{"compound": "3C-SiC (F-43m) at a substitutional Bi doping level of 7.6×10²⁰/cm³ (1.56% of Si sites)", "system": "neutral dopants on a regular lattice, r2SCAN cell of the dopant-free crystal, SOC off", "method": "HSE06 on r²SCAN geometries", "remark": "not checked against measurements", "rigid-band Fermi level above the CBM of the pristine host at the same electron density [eV]": 0.431, "density of states at E_F with the host bands unperturbed and E_F shifted to give the same electron concentration [per eV per cm³]": 2.8e+21}
{"compound": "AlClI adsorbed on Al-terminated θ-CuAl2(001)", "method": "rev-vdW-DF2", "remark": "this method missed its lab check", "formation energy referenced to solid Al and gas-phase HCl, HI and H2 [eV]": -3.18}
{"compound": "In3AlAs4", "space_group": "P-43m", "system": "Ga on Al's site, an ordered alloy, with the pure elements as reservoirs", "method": "hybrid DFT (HSE06)", "remark": "not checked against measurements", "formation energy with the Fermi level at midgap [eV]": 0.37, "most stable charge state with the Fermi level at midgap [e]": 0.00, "energy of formation for net charge 0 with the electron chemical potential at the VBM [eV]": 0.37}
{"compound": "bare Cu(111) versus methylated amorphous SiO2 (a model of SiOCH), with 2.8 Si-CH3 and 1.4 OH per nm²", "system": "initial uptake of bis(ethylcyclopentadienyl)ruthenium after the inhibitor benzotriazole (100 Pa; a layer with a one-molecule gap in each cell wherever it stays), precursor at 10 Pa", "method": "transition-state theory on r²SCAN+rVV10 (no better than guessing on published processes)", "remark": "this method missed its lab check on sticking probabilities; first steps on ideal surfaces, not a film's selectivity; one patch of a glass that a learned potential made; the slab may have a lower form; this approach missed its lab check on selectivity; uptake on Cu(111) may be too high; uptake on SiOCH may be too high", "log10[uptake rate on Cu(111) / uptake rate on SiOCH] at 250 °C": -4.0, "log10[uptake rate on Cu(111) / uptake rate on SiOCH] at 350 °C": -4.1}
{"compound": "clean Si(001)-2×1", "system": "reaction SiH3Cl(g) → SiH2Cl* + H* (dissociative adsorption) at facing atoms of two dimer rows (bare Si and bare Si), 2.36 nm² cell", "method": "transition-state theory on rev-vdW-DF2//r²SCAN+rVV10", "remark": "r2SCAN+rVV10 missed its lab check on barriers", "log10 of the rate constant (s⁻¹) for reaction from the adsorbed state at 800 °C": 11.9, "log10 of the rate constant (s⁻¹) for reaction from the adsorbed state at 1000 °C": 12.0}
{"compound": "wurtzite zinc oxide", "system": "diffusion of the Al_Zn-V_Zn complex, path: the lowest for long-range travel within one plane, charge -1", "method": "hybrid DFT (HSE06)", "remark": "a rival form or path lies close; not checked against measurements", "lowest eigenvalue of the saddle-point elastic dipole tensor relative to the orientation-averaged ground state (positive for lattice expansion) [eV]": -11.0, "second-largest eigenvalue of the migration dipole tensor P_sad − ⟨P_gs⟩, ground state averaged over its orientations, positive sign for dilation [eV]": -2.9, "max. principal value of the migration dipole tensor, transition state minus orientational average of the ground state (> 0 for expansion) [eV]": 0.2}
{"compound": "isolated neutral Ta–Ir atom pair", "system": "lowest-lying state found, taken as positive with the positive pole at Ir", "method": "scalar-relativistic r²SCAN", "dipole moment at a separation of 0.45 Å [D]": -1.20, "dipole moment at a separation of 0.5 Å [D]": -1.48, "dipole moment at a separation of 0.6 Å [D]": -1.43, "dipole moment at a separation of 0.7 Å [D]": 0.63, "dipole moment at a separation of 0.8 Å [D]": -1.84, "dipole moment at a separation of 0.9 Å [D]": -2.81}
{"compound": "alpha-aluminum oxide", "system": "Hf_Al defect, overall spin moment 0 μB when the defect charge is +1, 1 μB when it is 0", "method": "DFT (r2SCAN)", "mass-weighted displacement ΔQ between charge states +1 and 0 [amu^½ Å]": 1.28, "max. atomic displacement, +1/0 [Å]": 0.09}
{"compound": "non-crystalline Si3N4 with 4.3 surface NH2 and 4.3 surface NH per square nanometer", "system": "reaction [C5H7O2]* + Mo(NtBu)2(NMe2)2 → NMe2* + [C5H7O2]Mo(NtBu)2(NMe2) (Mo(NtBu)2(NMe2)2 = bis(tert-butylimido)bis(dimethylamido)molybdenum) at a full inhibitor layer of acetylacetone (enol) (bound by Hacac + NH2* → C5H7O2* + NH3; 3.4 per nm²), less one molecule per cell,, lateral cell area: 1.16 nm²", "method": "HSE06-D3(BJ)//r²SCAN+rVV10", "remark": "not checked against measurements; from a constrained structure, not a true saddle; its edge-sharing tetrahedra may be unusually reactive; one patch of a glass that a learned potential made; the slab has a lower form", "ΔE_TS (vs. separated reactants) [eV]": 3.91}
{"compound": "aqueous deprotonation reaction [CrCl2(H2O)4]⁺ → [CrCl2(OH)(H2O)3] + H⁺", "method": "r²SCAN-D4/SMD//B3LYP-D4 with 12 explicit outer waters", "remark": "the same calculation in ωB97M-V/SMD missed its lab check; the method's mean absolute error on like measurements is 2.6 log units", "acid dissociation exponent at 25 °C": 4.1}
{"compound": "dissociation of adsorbed SiH2I into adsorbed SiH2 and I on Cu(111)", "method": "optB88-vdW//rev-vdW-DF2", "remark": "the same calculation in rev-vdW-DF2 missed its lab check; the top lies below the separated reactants or products", "barrier height from the adsorbed reactant to the transition state [eV]": -0.01}
{"compound": "splitting of HCOOH* into co-products HCO* and OH* on the (0001) face of cobalt", "method": "rev-vdW-DF2", "remark": "the barrier may be far too high, as the path may not begin at the reactant's lowest pose", "C–O distance in the transition state, breaking bond [Å]": 1.71, "magnitude of the imaginary vibrational wavenumber at the saddle point, slab kept rigid [cm-1]": 266, "net atomic Bader charges summed over the adsorbate in the transition state [e]": -0.72, "zero-point energy contribution to the forward activation barrier [eV]": -0.07}